Calculated properties

[HSE06] triclinic V2Mg2O7, uniaxially strained by +0.5% along [010]: distance from V to its farthest first-shell neighbor = 1.804 Å, average transverse strain = -0.120 %